Zn_i in amorphous W39Si23N38, starting positions at the largest voids, after relaxation, mean over sites by DFT-r2SCAN (remark: a learned potential made the glass) => net atomic charge of Zn at its resting site from Bader analysis 0.71 e, Bader volume of Zn at rest 12.5 Å3, μ(Zn) at the equilibrium site 0 μ_B, nearest-neighbour distance from Zn at its equilibrium position 2.00 Å